PBE0 run on 4H-SiC (P6₃mc) finished: computed minimum direct band gap = 5.298 eV [expt.: SiC (cubic, F-43m): smallest direct gap = 6.0 eV (300 K)]